Simulation summary

Q: What does PET-OMat-S+D3(BJ) (machine-learned potential) give for Ga3In2PAs4 (Imm2)?
A: The minimum optical phonon frequency ω_min at the Γ point (imaginary modes negative) is 45.73 cm^-1.

Task: estimate the PET-MAD-S 1.6 (machine-learned potential) result for AgBiF4 (I41md).
Answer: minimum optical phonon frequency ω_min at the Γ point (imaginary modes negative) -59.87 cm^-1

Task: estimate the EAM (force field) result for Cu2Ni3Co2 (I4mm).
Answer: minimum optical phonon frequency ω_min at the Γ point (imaginary modes negative) 85.23 cm^-1

Q: What does SevenNet-0+D3(BJ) (machine-learned potential) give for Sb6Se2Te7 (Cm)?
A: The minimum optical phonon frequency ω_min at the Γ point (imaginary modes negative) is 31.46 cm^-1.

Task: estimate the PET-OMat-S (machine-learned potential) result for Cu2NiSr (R3m).
Answer: minimum optical phonon frequency ω_min at the Γ point (imaginary modes negative) 66.77 cm^-1

Q: What does SevenNet-l3i5 (machine-learned potential) give for LaAuO3 (P21/m)?
A: The minimum optical phonon frequency ω_min at the Γ point (imaginary modes negative) is 88.27 cm^-1.

Q: What does GGA-PBEsol give for Bi2SnZr6 (P-62m)?
A: The minimum optical phonon frequency ω_min at the Γ point (imaginary modes negative) is 63.62 cm^-1.

Q: What does SevenNet-l3i5 (machine-learned potential) give for TlCaSbCl6 (P312)?
A: The minimum optical phonon frequency ω_min at the Γ point (imaginary modes negative) is 18.59 cm^-1.

Q: What does MACE-MPA-0 (machine-learned potential) give for IrMnTi4 (P4/mmm)?
A: The minimum optical phonon frequency ω_min at the Γ point (imaginary modes negative) is 96.20 cm^-1.

Task: estimate the GGA-PBEsol result for LaCa2N2 (R-3m).
Answer: minimum optical phonon frequency ω_min at the Γ point (imaginary modes negative) 39.09 cm^-1

Task: estimate the MACE-MPA-0 (machine-learned potential) result for Zn4Ca3 (Immm).
Answer: minimum optical phonon frequency ω_min at the Γ point (imaginary modes negative) 59.90 cm^-1

Task: estimate the GGA-PBEsol result for SnIn3 (I4/mmm).
Answer: minimum optical phonon frequency ω_min at the Γ point (imaginary modes negative) 45.42 cm^-1

Q: What does GGA-PBEsol give for ZrTiMoPd (F-43m)?
A: The minimum optical phonon frequency ω_min at the Γ point (imaginary modes negative) is 174.6 cm^-1.

Task: estimate the MACE-MPA-0+D3(BJ) (machine-learned potential) result for HgCd4Se5 (R3m).
Answer: minimum optical phonon frequency ω_min at the Γ point (imaginary modes negative) 16.85 cm^-1

Q: What does GGA-PBEsol give for SnNb4Se8 (F-43m)?
A: The minimum optical phonon frequency ω_min at the Γ point (imaginary modes negative) is -78.64 cm^-1.

Q: What does SevenNet-l3i5 (machine-learned potential) give for Zn2HfSc (P4/mmm)?
A: The minimum optical phonon frequency ω_min at the Γ point (imaginary modes negative) is 106.2 cm^-1.

Q: What does MACE-MPA-0 (machine-learned potential) give for Cu2AgNi (R3m)?
A: The minimum optical phonon frequency ω_min at the Γ point (imaginary modes negative) is 33.48 cm^-1.

Q: What does MACE-MPA-0 (machine-learned potential) give for In2NbTa2Se6 (R32)?
A: The minimum optical phonon frequency ω_min at the Γ point (imaginary modes negative) is 30.09 cm^-1.

Task: estimate the EAM (force field) result for Ni2PdCo (P4/mmm).
Answer: minimum optical phonon frequency ω_min at the Γ point (imaginary modes negative) 110.2 cm^-1

Q: What does GGA-PBEsol give for Ca6Pt5Ag (Cmmm)?
A: The minimum optical phonon frequency ω_min at the Γ point (imaginary modes negative) is 21.38 cm^-1.

Task: estimate the EAM (force field) result for Co4Pt5Ni (P4/mmm).
Answer: minimum optical phonon frequency ω_min at the Γ point (imaginary modes negative) 42.43 cm^-1

Q: What does GGA-PBEsol give for Ga5NPAs3 (Cm)?
A: The minimum optical phonon frequency ω_min at the Γ point (imaginary modes negative) is 65.85 cm^-1.

Task: estimate the MACE-MPA-0 (machine-learned potential) result for CaSrSi (F-43m).
Answer: minimum optical phonon frequency ω_min at the Γ point (imaginary modes negative) 144.3 cm^-1

Q: What does PET-OMAD-S (machine-learned potential) give for Rh4MoZr5 (P4/mmm)?
A: The minimum optical phonon frequency ω_min at the Γ point (imaginary modes negative) is 42.76 cm^-1.

Q: What does rVV10 give for MnCa2I6 (P-31m)?
A: The minimum optical phonon frequency ω_min at the Γ point (imaginary modes negative) is 33.99 cm^-1.

Task: estimate the GGA-PBEsol result for IrZrP (Pnma).
Answer: minimum optical phonon frequency ω_min at the Γ point (imaginary modes negative) 71.56 cm^-1

Q: What does EAM (force field) give for Ag3Au2Mg2 (C2/m)?
A: The minimum optical phonon frequency ω_min at the Γ point (imaginary modes negative) is 62.17 cm^-1.

Task: estimate the GGA-PBEsol result for Ca5SrS6 (C2/m).
Answer: minimum optical phonon frequency ω_min at the Γ point (imaginary modes negative) 124.5 cm^-1

Task: estimate the PET-OMat-S (machine-learned potential) result for PdSrSb (P-6m2).
Answer: minimum optical phonon frequency ω_min at the Γ point (imaginary modes negative) 56.46 cm^-1

Task: estimate the PET-OMAD-S (machine-learned potential) result for AlInSe2 (Cc).
Answer: minimum optical phonon frequency ω_min at the Γ point (imaginary modes negative) 32.32 cm^-1

Task: estimate the PET-OMat-S+D3(BJ) (machine-learned potential) result for In5P2As3 (I-4m2).
Answer: minimum optical phonon frequency ω_min at the Γ point (imaginary modes negative) 42.96 cm^-1

Q: What does MACE-MPA-0 (machine-learned potential) give for Mn6CN2 (P-31m)?
A: The minimum optical phonon frequency ω_min at the Γ point (imaginary modes negative) is 96.18 cm^-1.